First-principles data

r2SCAN+rVV10 run on CaSO₄(001) [Cmcm]/GaN(10-10) [P6₃mc] junction finished: work of separation = 0.566 J/m², shortest distance across = 2.03 Å, interface dipole = -0.320 eV
r2SCAN+rVV10 with HSE06 band edges run on ZnGeN₂(010) [Pna2₁] deposited on ScAl₃N₄(010) [Cm] [wurtzite (11-20)] finished: valence offset (film less substrate) = 0.742 eV, conduction offset (film less substrate) = -1.03 eV